Calculated properties

Crystal	Space group	System	Method	V/N [Å³ per atom]
Bi1 C3 Lu1 N6	No. 146	(0001) in-plane biaxial strain of +2%	PET-OMat-S (machine-learned potential)	17
Rh2Al3 intermetallic	No. 70	-	PET-OMAD-S (machine-learned potential)	14
Al1 C2 Ge1 Nb4	No. 187	-	DFT (PBEsol)	14
Ti3Rh2In3	P-62m	-	TM	17